First-principles data

DFT-r2SCAN run on TiIrZn (space group P-3m1) finished: calculated density = 11.63 g/cm^3, E_hull (compound itself excluded from the hull) = -33 meV per atom, cohesive energy = 5.13 eV/atom, DOS at the Fermi level = 0.23 per eV per atom
DFT-r2SCAN run on AgGaSeS (20-1) surface (space group Cc) finished: E_surf = 0.40 J m-2
vdW-DF3-opt2 run on TiTe5 (space group Cmcm) finished: calculated density = 6.08 g/cm^3, DOS at the Fermi level = 0.219 per eV per atom
r²SCAN, harmonic run on Hf2Ti3Si4 (space group P21/c) finished: lowest optical phonon frequency ω_opt(Γ) in r2SCAN (< 0 if imaginary) = 111 1/cm, max. phonon frequency at q = 0 (r2SCAN, without NAC) = 461 1/cm, minimum r2SCAN phonon frequency at cell-doubling zone-boundary points (negative if imaginary) = 84 1/cm, largest-magnitude imaginary frequency in the r2SCAN phonon spectrum (shown as negative, 0 if none) = 0 1/cm, phonon cutoff frequency from r2SCAN = 461 1/cm, average phonon frequency (r2SCAN) = 262 1/cm